| Compound | Symmetry | System | Theory | Remark | Result |
|---|---|---|---|---|---|
| RbYIn2Cl6 | R3 | S substituting for Cl (site 2 of 2), 1 in 24 | MS-PBEl | - | total spin moment per cell 1 μ_B; maximum site-projected spin moment 0.364 μ_B |
| bridgmanite (MgSiO3) | Pnma | H substituting for O (4-fold site), 1 in 24 | LDA | - | total spin moment per cell 0.999 μ_B; maximum site-projected spin moment 0.158 μ_B |
| trigonal indium antimonide | #156 | Mn-on-In substitution, 1/18 substitution | r²SCAN | doubtful: the moment doesn't fit the electron count, so bands are partly filled on this k-mesh | total spin moment per cell 4.5 μ_B; maximum site-projected spin moment 4.367 μ_B |
| WMo3Se7Te | P3m1 | Bi substituting for W, 1 in 4 | optB86b-vdW | doubtful | total spin moment per cell 0.420 μ_B; maximum site-projected spin moment 0.089 μ_B |
| ordered WS1.4Se0.6 | - | Sb-on-S substitution (site 3 of 7) in a sheet, 1/14 substitution | LDA | - | total spin moment per cell 0.989 μ_B; maximum site-projected spin moment 0.212 μ_B |
| chalcopyrite CuBS2 | - | Re-on-Cu substitution, dopant: Re, 10% | r²SCAN | - | total spin moment per cell 2 μ_B |
| ilmenite NiTiO3 | R-3 | Mo substituting for Ti, 12.5% Mo | MS1 | not the ground state; doubtful | total spin moment per cell 14 μ_B; maximum site-projected spin moment 1.668 μ_B |
| Fe2Bi5O12 | P-1 | Se substituting for O (site 3 of 4), 1 in 24 | r²SCAN+rVV10 | not the ground state | total spin moment per cell 14 μ_B |
| magnesium aluminate spinel | - | Ti-on-Mg substitution, 1/8 substitution | r²SCAN | - | total spin moment per cell 2 μ_B; maximum site-projected spin moment 1.425 μ_B |
| triclinic Gd2Nb2PO7 | #1 | distant pair | r²SCAN | - | total spin moment per cell 28 μ_B; maximum site-projected spin moment 6.753 μ_B |
| U2SbN2 | I4/mmm | neutral N vacancy, 25-atom cell | HSE | - | total spin moment per cell 18.01 μ_B; maximum site-projected spin moment 1.568 μ_B |
| tetragonal germanium diselenide | #122 | I-on-Se substitution, 1/32 substitution | r²SCAN | - | total spin moment per cell 1 μ_B; maximum site-projected spin moment 0.112 μ_B |